| Formula | System | Method | Remark | Result |
|---|---|---|---|---|
| amorphous InGaZnO4 of low density (5.53 g/cm³) | nearest metal to an H on metal at an O vacancy holding one H (charge +1) | HSE06 on r2SCAN geometries | such values missed their lab check; a learned potential made the glass; some sites include a lasting rearrangement of the glass | average magnitude of C_Q(⁶⁷Zn) over 4 such Zn sites 22.1 MHz; minimum magnitude of the ⁶⁷Zn quadrupolar coupling constant C_Q over 4 sites where that atom is Zn 19.8 MHz; ⁶⁷Zn C_Q magnitude (max of 4 Zn sites) 27.1 MHz; 1σ width of the distribution of zinc-67 quadrupolar coupling (C_Q) magnitudes over 4 Zn sites 3.4 MHz; site-averaged magnitude of the ⁷¹Ga NMR quadrupolar coupling C_Q (14 such Ga sites) 18.2 MHz; lowest absolute value of e²qQ/h (C_Q) for ⁷¹Ga among 14 such sites occupied by gallium 9.8 MHz |
| H2S adsorbed on α-quartz SiO2(10-10) with 7.6 vicinal silanols per nm² | coverage 0.76 per nm², intact | r2SCAN+rVV10 | - | d_min(H···S) for O-H···S hydrogen bonds donated by the surface 2.24 Å; maximum change in S–H bond length upon adsorption 0.005 Å |